Computed values

## CaLa2SnO6 in R3, rhombohedral
MACE-MPA-0 (machine-learned potential) results
isotropic shear modulus μ (Hill approximation): 50.92 GPa
VRH Young's modulus: 130.2 GPa
elastic tensor component C11: 199.6 GPa
elastic tensor component C12: 95.22 GPa
elastic tensor component C13: 55.25 GPa
elastic tensor component C33: 118.2 GPa

## LuNiF6 in R-3
PET-OMat-S (machine-learned potential) results
isotropic shear modulus μ (Hill approximation): 28.95 GPa
VRH Young's modulus: 55.51 GPa
elastic tensor component C11: 50.11 GPa
elastic tensor component C12: -19.79 GPa
elastic tensor component C13: 11.95 GPa
elastic tensor component C33: 64.61 GPa

## Ag2HgSiS4 in I-42m, tetragonal
PBEsol results
isotropic shear modulus μ (Hill approximation): 18.02 GPa
VRH Young's modulus: 49.68 GPa
elastic tensor component C11: 83.22 GPa
elastic tensor component C12: 60.52 GPa
elastic tensor component C13: 60.61 GPa

## ordered AlP0.8As0.2 in I-4m2, tetragonal
PET-OMAD-S+D3(BJ) (machine-learned potential) results
isotropic shear modulus μ (Hill approximation): 40.89 GPa
VRH Young's modulus: 105.6 GPa
elastic tensor component C11: 147.5 GPa
elastic tensor component C12: 38.81 GPa
elastic tensor component C13: 66.16 GPa
elastic tensor component C33: 119.8 GPa

## TiNbNi in Fmmm, orthorhombic
SevenNet-l3i5 (machine-learned potential) results
isotropic shear modulus μ (Hill approximation): 38.81 GPa
VRH Young's modulus: 108.7 GPa
Poisson's ratio νH in the Hill approximation: 0.400
polycrystalline P-wave velocity: 5.668 km/s
transverse sound velocity vt of the polycrystalline aggregate: 2.312 km/s
Debye temperature ΘD from the average sound velocity: 314.5 K

## CuAlSnS4 in I-4
MACE-MPA-0 (machine-learned potential) results
isotropic shear modulus μ (Hill approximation): 21.38 GPa
VRH Young's modulus: 53.99 GPa
elastic tensor component C11: 50.71 GPa
elastic tensor component C12: 25.59 GPa
elastic tensor component C13: 32.27 GPa
elastic tensor component C33: 64.72 GPa

## YScCdAg in P4mm
PET-MAD-S 1.6 (machine-learned potential) results
isotropic shear modulus μ (Hill approximation): 30.98 GPa
VRH Young's modulus: 80.53 GPa
elastic tensor component C11: 90.38 GPa
elastic tensor component C12: 53.62 GPa
elastic tensor component C13: 53.98 GPa
elastic tensor component C33: 100.4 GPa

## Si5GeP6 in Cm, monoclinic
rVV10 results
isotropic shear modulus μ (Hill approximation): 29.91 GPa
VRH Young's modulus: 72.71 GPa
ω_max(Γ) of the simulation cell: 526.6 cm⁻¹
mixing energy relative to SiP and GeP in the R-3m structure: 3.311 meV atom⁻¹
Poisson's ratio νH in the Hill approximation: 0.216

## CuPSe in Pnma, orthorhombic
PET-OMAD-S (machine-learned potential) results
isotropic shear modulus μ (Hill approximation): 29.03 GPa
VRH Young's modulus: 77.57 GPa
Poisson's ratio νH in the Hill approximation: 0.336
polycrystalline P-wave velocity: 4.810 km/s
transverse sound velocity vt of the polycrystalline aggregate: 2.389 km/s
Debye temperature ΘD from the average sound velocity: 299.8 K

## ordered In1.5Ga1.5AsBi2 in Pmm2, orthorhombic
PET-OMAD-S (machine-learned potential) results
isotropic shear modulus μ (Hill approximation): 17.43 GPa
VRH Young's modulus: 46.00 GPa
Poisson's ratio νH in the Hill approximation: 0.320
polycrystalline P-wave velocity: 3.113 km/s
transverse sound velocity vt of the polycrystalline aggregate: 1.602 km/s
Debye temperature ΘD from the average sound velocity: 169.4 K

## Y2VPO8 in I-4m2
PBEsol results
isotropic shear modulus μ (Hill approximation): 56.17 GPa
VRH Young's modulus: 148.7 GPa
ω_max(Γ) of the simulation cell: 1005 cm⁻¹
mixing energy relative to YPO4 and YVO4 in the I41/amd structure: 5.851 meV atom⁻¹
Poisson's ratio νH in the Hill approximation: 0.324
polycrystalline P-wave velocity: 7.101 km/s

## In2Ga3NAs4 in R3m
PBEsol results
isotropic shear modulus μ (Hill approximation): 35.58 GPa
VRH Young's modulus: 91.52 GPa
elastic tensor component C11: 122.7 GPa
elastic tensor component C12: 46.48 GPa
elastic tensor component C13: 39.80 GPa
elastic tensor component C33: 144.9 GPa

## Pt2IBr3 in P1
PET-OMat-S (machine-learned potential) results
isotropic shear modulus μ (Hill approximation): 2.59 GPa
VRH Young's modulus: 6.22 GPa
ω_max(Γ) of the simulation cell: 229.1 cm⁻¹
mixing energy relative to PtI2 and PtBr2 in the P21/c structure: 2.823 meV atom⁻¹
Poisson's ratio νH in the Hill approximation: 0.204
polycrystalline P-wave velocity: 1.084 km/s

## Sc4TiVPd6 in C2/m
PET-OMat-S (machine-learned potential) results
isotropic shear modulus μ (Hill approximation): 26.27 GPa
VRH Young's modulus: 73.01 GPa
ω_max(Γ) of the simulation cell: 237.2 cm⁻¹
Poisson's ratio νH in the Hill approximation: 0.390
polycrystalline P-wave velocity: 4.464 km/s
transverse sound velocity vt of the polycrystalline aggregate: 1.898 km/s

## Sr2PdPtH8 in C2/m, monoclinic
PET-MAD-S 1.6 (machine-learned potential) results
isotropic shear modulus μ (Hill approximation): 16.49 GPa
VRH Young's modulus: 43.52 GPa
Poisson's ratio νH in the Hill approximation: 0.320
polycrystalline P-wave velocity: 3.371 km/s
transverse sound velocity vt of the polycrystalline aggregate: 1.735 km/s
Debye temperature ΘD from the average sound velocity: 250.9 K

## Ga2AlB3N2P4 in Cm
PBEsol results
isotropic shear modulus μ (Hill approximation): 93.16 GPa
VRH Young's modulus: 228.8 GPa
Poisson's ratio νH in the Hill approximation: 0.228
polycrystalline P-wave velocity: 8.431 km/s
transverse sound velocity vt of the polycrystalline aggregate: 5.006 km/s
Debye temperature ΘD from the average sound velocity: 700.9 K

## Sb2Se3 in P21/m, monoclinic
PET-OMAD-S (machine-learned potential) results
isotropic shear modulus μ (Hill approximation): 11.84 GPa
VRH Young's modulus: 31.01 GPa
Poisson's ratio νH in the Hill approximation: 0.309
polycrystalline P-wave velocity: 2.764 km/s
transverse sound velocity vt of the polycrystalline aggregate: 1.452 km/s
Debye temperature ΘD from the average sound velocity: 158.4 K
expt.: Sb2Se3 (Pnma): Debye temperature 240 K (80 K)

## Y2SiS in I41/amd
MACE-MPA-0 (machine-learned potential) results
isotropic shear modulus μ (Hill approximation): 46.62 GPa
VRH Young's modulus: 116.5 GPa
elastic tensor component C11: 192.2 GPa
elastic tensor component C12: 22.68 GPa
elastic tensor component C13: 21.41 GPa
elastic tensor component C33: 181.5 GPa

## BaSrLa2Au8 in Immm
PET-OMat-S (machine-learned potential) results
isotropic shear modulus μ (Hill approximation): 12.72 GPa
VRH Young's modulus: 35.32 GPa
ω_max(Γ) of the simulation cell: 126.6 cm⁻¹
mixing energy relative to BaLaAu4 and SrLaAu4 in the P6/mmm structure: 3.110 meV atom⁻¹
Poisson's ratio νH in the Hill approximation: 0.389
polycrystalline P-wave velocity: 2.538 km/s

## ScInN2 in Cm
PBEsol results
isotropic shear modulus μ (Hill approximation): 41.19 GPa
VRH Young's modulus: 112.2 GPa
Poisson's ratio νH in the Hill approximation: 0.362
polycrystalline P-wave velocity: 5.997 km/s
transverse sound velocity vt of the polycrystalline aggregate: 2.788 km/s

## Au2CrInO4 in C2/m, monoclinic
r²SCAN results
remark: not the ground state
isotropic shear modulus μ (Hill approximation): 46.23 GPa
VRH Young's modulus: 126.3 GPa
ω_max(Γ) of the simulation cell: 678.1 cm⁻¹
maximum site-projected spin moment: 2.647 μ_B
Poisson's ratio νH in the Hill approximation: 0.366
polycrystalline P-wave velocity: 4.747 km/s

## TiOs2Sn in Fm-3m, cubic
SevenNet-l3i5 (machine-learned potential) results
isotropic shear modulus μ (Hill approximation): 30.18 GPa
VRH Young's modulus: 87.05 GPa
elastic tensor component C11: 263.1 GPa
elastic tensor component C12: 244.8 GPa
elastic tensor component C44: 63.31 GPa
Poisson's ratio νH in the Hill approximation: 0.442

## MoNi3Al2 in P4/mmm, tetragonal
PET-OMat-S (machine-learned potential) results
isotropic shear modulus μ (Hill approximation): 62.17 GPa
VRH Young's modulus: 167.2 GPa
elastic tensor component C11: 240.2 GPa
elastic tensor component C12: 132.8 GPa
elastic tensor component C13: 169.9 GPa
elastic tensor component C33: 188.3 GPa

## Ir2RhPt in I-4m2, tetragonal
SevenNet-0 (machine-learned potential) results
isotropic shear modulus μ (Hill approximation): 63.44 GPa
VRH Young's modulus: 176.7 GPa
elastic tensor component C11: 317.1 GPa
elastic tensor component C12: 252.3 GPa
elastic tensor component C13: 252.7 GPa
elastic tensor component C33: 325.3 GPa

## Zr3In3Al2 in P-62m
SevenNet-l3i5 (machine-learned potential) results
remark: doubtful: it relaxed to a cell whose proportions differ from the given one's by over 8%
isotropic shear modulus μ (Hill approximation): 32.60 GPa
VRH Young's modulus: 87.30 GPa
elastic tensor component C11: 141.2 GPa
elastic tensor component C12: 60.80 GPa
elastic tensor component C13: 81.21 GPa
elastic tensor component C33: 95.18 GPa

## ZrCoSi2 in R-3m, rhombohedral
PET-OMat-S (machine-learned potential) results
isotropic shear modulus μ (Hill approximation): 97.30 GPa
VRH Young's modulus: 242.8 GPa
elastic tensor component C11: 330.2 GPa
elastic tensor component C12: 131.0 GPa
elastic tensor component C13: 64.54 GPa
elastic tensor component C33: 281.5 GPa

## Sm2ZnAl in P4/mmm, tetragonal
PET-OMat-S (machine-learned potential) results
isotropic shear modulus μ (Hill approximation): 26.64 GPa
VRH Young's modulus: 68.75 GPa
elastic tensor component C11: 72.30 GPa
elastic tensor component C12: 42.31 GPa
elastic tensor component C13: 48.58 GPa
elastic tensor component C33: 69.11 GPa

## TiCuAl2 in R3m, rhombohedral
PET-OMat-S (machine-learned potential) results
isotropic shear modulus μ (Hill approximation): 50.00 GPa
VRH Young's modulus: 129.2 GPa
elastic tensor component C11: 170.1 GPa
elastic tensor component C12: 79.51 GPa
elastic tensor component C13: 53.18 GPa
elastic tensor component C33: 222.7 GPa

## Bi2TeO6 in Ccce, orthorhombic
MACE-MPA-0 (machine-learned potential) results
isotropic shear modulus μ (Hill approximation): 33.96 GPa
VRH Young's modulus: 92.96 GPa
Poisson's ratio νH in the Hill approximation: 0.369
polycrystalline P-wave velocity: 4.539 km/s
transverse sound velocity vt of the polycrystalline aggregate: 2.070 km/s
Debye temperature ΘD from the average sound velocity: 282.1 K

## InAl2Bi3 in Imm2
PBEsol results
isotropic shear modulus μ (Hill approximation): 19.28 GPa
VRH Young's modulus: 49.91 GPa
Poisson's ratio νH in the Hill approximation: 0.294
polycrystalline P-wave velocity: 3.189 km/s
transverse sound velocity vt of the polycrystalline aggregate: 1.721 km/s
Debye temperature ΘD from the average sound velocity: 176.8 K

## Ca4AsSe2Cl in I4/mmm, tetragonal
PBEsol results
isotropic shear modulus μ (Hill approximation): 30.95 GPa
VRH Young's modulus: 75.87 GPa
elastic tensor component C11: 114.1 GPa
elastic tensor component C12: 17.76 GPa
elastic tensor component C13: 17.82 GPa
elastic tensor component C33: 83.55 GPa

## Ca6SnO8 in Fm-3m, cubic
PET-OMAD-S (machine-learned potential) results
isotropic shear modulus μ (Hill approximation): 68.01 GPa
VRH Young's modulus: 167.5 GPa
elastic tensor component C11: 196.7 GPa
elastic tensor component C12: 57.74 GPa
elastic tensor component C44: 67.04 GPa
Poisson's ratio νH in the Hill approximation: 0.232